Simulation summary

* NiSb2 in Pnnm, (010) surface, 12.7 Å film: DFT (LDA) γ_surf 1.1 J m-2
* CoAl4(0 0 1) surface in I4/m, No. 87, 3.8 Å thin film: optB88-vdW (remark: doubtful: it includes the strain energy of another functional's geometry) γ_surf 1.0 J m-2
* Ni2Si(0 1 0) surface in Pnma, No. 62, 7.4 Å thin film: PET-OMat-S (machine-learned potential) γ_surf 2.0 J m-2
* CoNiAl2(1 1 0) surface in P4/mmm, No. 123, 8.0 Å thin film: DFT (PBE) (remark: doubtful: it includes the strain energy of another functional's geometry) γ_surf 1.7 J m-2
* phenacite-type Ge3N4(0001) surface, 7.8 Å thin film: DFT (PBEsol) (remark: doubtful: it includes the strain energy of another functional's geometry) γ_surf 2.1 J m-2
* GaAlS3 in C2/m, (100) surface, 22.7 Å film: PBEsol+D3 (remark: doubtful: it includes the strain energy of another functional's geometry) γ_surf 0.4 J m-2
* RuCoAl4 in R-3m, (11-20) surface, 6.1 Å film: DFT (PBEsol) (remark: doubtful: it includes the strain energy of another functional's geometry) γ_surf 1.6 J m-2
* ordered Sn0.5Si1.5GeC(11-20) surface in P3m1, No. 156, 5.5 Å thin film: PET-OMat-S (machine-learned potential) γ_surf 0.8 J m-2
* L10 CoPt in P4/mmm, (110) surface, 5.6 Å film: DFT (PBEsol) γ_surf 2.6 J m-2
* cinnabar-type CdTe(10-10) surface, 13.3 Å thin film: WC (remark: doubtful: it includes the strain energy of another functional's geometry) γ_surf 0.4 J m-2
* YScInN3(0 1 0) surface in Imm2, No. 44, 9.5 Å thin film: DFT (PBEsol) (remark: doubtful: it includes the strain energy of another functional's geometry) γ_surf 1.1 J m-2
* beta-tin Si(1 1 0) surface, 11.8 Å thin film: DFT (PBEsol) γ_surf 1.3 J m-2 [experiment: Si (Fd-3m): surface energy 1.81 J/m² (single crystal, (110) face, double cantilever beam)]